DFT results

BiLaTeY (space group #160), Br_Te, 1 out of 7; HSE06; density of states within about 0.4 eV of the Fermi level: 0.402 states/eV per atom
Ge3IrSr (space group #107); HSE06; density of states within about 0.4 eV of the Fermi level: 0.300 states/eV per atom
B4Ta3W3 (space group #5), V_B^{0} (site 2 of 3), cell size N_atoms = 30; GGA-PBEsol; density of states within about 0.4 eV of the Fermi level: 0.303 states/eV per atom
C6Cr3Mo2W (space group #156), V_Mo^{0} (site 1 of 2), cell size N_atoms = 48; HSE03; density of states within about 0.4 eV of the Fermi level: 0.244 states/eV per atom
BaP2Rh2 (space group #139), Rh_P^{0}, cell size N_atoms = 25; optB86b-vdW; density of states within about 0.4 eV of the Fermi level: 0.433 states/eV per atom
HgLaMgPd2 (space group #22); r²SCAN; density of states within about 0.4 eV of the Fermi level: 0.512 states/eV per atom
L12 Rh3Ti, Zn_Rh, 1 out of 24; r2SCAN+SOC; density of states within about 0.4 eV of the Fermi level: 0.806 states/eV per atom
Ag3Zn4Al2 (space group C2/m); rev-vdW-DF2; density of states within about 0.4 eV of the Fermi level: 0.280 states/eV per atom